crystal & symmetry & case & functional & remark & surface energy γ [J/m2] \\
\hline
Pb$_9$(ClO$_4$)$_2$F$_{16}$ & #148 & (10-14)-oriented surface & r²SCAN+rVV10 & - & 0.41 \\
AlSiCN & #31 & (010)-oriented surface & r²SCAN+rVV10 & - & 2.56 \\
LaPd5 & P6/mmm & (10-10) surface & DFT-PBEsol & - & 1.55 \\
ordered Sr$_{0.5}$Ca$_{0.5}$TiO$_3$ & #63 & (001)-oriented surface & r²SCAN+rVV10 & - & 1.42 \\
FeCrTeO$_6$ & #102 & (100)-oriented surface & DFT-r2SCAN & - & 1.35 \\
CdGaAsS & R3m & (11-20) surface & DFT-r2SCAN & - & 0.54 \\
VCoP & #62 & (210)-oriented surface & DFT-r2SCAN & - & 2.06 \\
S12A7 (Sr$_{12}$Al$_{14}$O$_{33}$) & #82 & (310)-oriented surface & r²SCAN+rVV10 & perhaps lowered by a distortion & 1.22 \\